First-principles data

Si2Ge3 (R3m, #160), at 6 GPa by GGA-PBEsol → V/N 20 Å³ per atom
FeNaP (P4/nmm, #129), at 4.5 GPa by GGA-PBEsol → V/N 15 Å³ per atom